First-principles data

r2SCAN+SOC run on hexagonal La2PdAgGe2 [P-6m2], Au-on-Ag substitution, 11.1% Au finished: density of states within about 0.4 eV of the Fermi level = 0.616 states/eV per atom
DFT-r2SCAN run on trigonal AuInBi [P3m1], neutral Bi-on-In antisite (site 3 of 3), 36-atom cell finished: density of states within about 0.4 eV of the Fermi level = 0.381 states/eV per atom
DFT-PBEsol run on L10 AuCu [P4/mmm], V substituting for Cu, 1 in 16 finished: density of states within about 0.4 eV of the Fermi level = 0.389 states/eV per atom, spin polarisation near the Fermi level = 15.41 %, net spin moment of the cell = 2.139 μB, largest spin moment on one atom = 1.869 μB
DFT-HSE06 run on Ca2RuSi2 [C2/m], Ga substituting for Si (3-fold site), 1 in 12 finished: density of states within about 0.4 eV of the Fermi level = 0.392 states/eV per atom
AM05 run on tetragonal La3TiPd12 [P4/mmm] finished: density of states within about 0.4 eV of the Fermi level = 0.305 states/eV per atom
DFT-HSE06 run on cubic Hf3Ag [Pm-3n] finished: density of states within about 0.4 eV of the Fermi level = 0.792 states/eV per atom
DFT-PBEsol run on hexagonal MgPdGa [P-62m] finished: density of states within about 0.4 eV of the Fermi level = 0.368 states/eV per atom
MS0 run on cubic MoPtNi4 [F-43m] finished: density of states within about 0.4 eV of the Fermi level = 0.971 states/eV per atom
vdW-DF-C09 run on Sr2LaFe3O9 [P-3m1] finished: density of states within about 0.4 eV of the Fermi level = 0.329 states/eV per atom, spin polarisation near the Fermi level = -47.23 %, largest spin moment on one atom = 2.738 μB [measured: Sr2LaFe3O9 (phase not stated): ordered moment 2.8 μB (for Fe, Fe5+ site, charge-ordered state, approximate, neutron diffraction)]
DFT-PBEsol run on monoclinic Pb2Sn4ZnHgSe8 [C2/m] finished: density of states within about 0.4 eV of the Fermi level = 0.252 states/eV per atom
LDA+U run on orthorhombic LiEuPSe4 [Ama2] finished: density of states within about 0.4 eV of the Fermi level = 0.184 states/eV per atom, spin polarisation near the Fermi level = 95.37 %, largest spin moment on one atom = 6.749 μB
r2SCAN+rVV10 run on rhombohedral Sr3Rh2Cu [R-3c] finished: density of states within about 0.4 eV of the Fermi level = 0.578 states/eV per atom
DFT-HSE06 run on monoclinic Ta3Si5C8 [Pm], B-on-Si substitution (site 3 of 5), 1 in 10 (remark: doubtful: the cell isn't fully relaxed) finished: density of states within about 0.4 eV of the Fermi level = 0.252 states/eV per atom
vdW-DF3-opt2 run on orthorhombic BaLa3Te4 [Cmmm] finished: density of states within about 0.4 eV of the Fermi level = 0.681 states/eV per atom
DFT-r2SCAN run on tetragonal Zr3Sb4 [I4/mmm], Si-on-Sb substitution (next to 4 Sb and 6 Zr), 5% Si finished: density of states within about 0.4 eV of the Fermi level = 0.474 states/eV per atom
DFT-PBEsol run on monoclinic Mg3Zn8Ga [Cm], neutral Mg vacancy (next to 4 Mg and 12 Zn), 36-atom cell finished: density of states within about 0.4 eV of the Fermi level = 0.294 states/eV per atom
BEEF-vdW run on monoclinic Y3Sc2SiTe5 [C2/m] finished: density of states within about 0.4 eV of the Fermi level = 0.322 states/eV per atom
HISS run on tetragonal Cr2NiB2 [P4/mbm], C-on-B substitution, 1 in 16 (remark: doubtful: the run may have ended in a false, metastable or unconverged electronic or spin state) finished: density of states within about 0.4 eV of the Fermi level = 0.314 states/eV per atom
r2SCAN+SOC run on CaYPd6 [P4/mmm], La substituting for Ca, 1 in 4 finished: density of states within about 0.4 eV of the Fermi level = 0.603 states/eV per atom
BLYP run on VCr2AlB4 [Pmmm] finished: density of states within about 0.4 eV of the Fermi level = 0.411 states/eV per atom
DFT-PBEsol run on Ti3Nb2Al2 [R-3m], neutral Al-on-Ti antisite (next to 4 Al, 6 Nb and 4 Ti), 28-atom cell finished: density of states within about 0.4 eV of the Fermi level = 0.978 states/eV per atom
HSE12s run on tetragonal La2Zn4SnGe3 [P-4m2] finished: density of states within about 0.4 eV of the Fermi level = 0.322 states/eV per atom
DFT-PBEsol run on trigonal Mn2Co3Ga [P-3m1], neutral Co-on-Ga antisite, 36-atom cell finished: density of states within about 0.4 eV of the Fermi level = 0.777 states/eV per atom, spin polarisation near the Fermi level = 45.95 %, net spin moment of the cell = 52.98 μB, largest spin moment on one atom = 2.671 μB
DFT-r2SCAN run on monoclinic Zr5Ru6Al [C2/m], Hf-on-Zr substitution (site 3 of 3), 1 in 10 finished: density of states within about 0.4 eV of the Fermi level = 0.257 states/eV per atom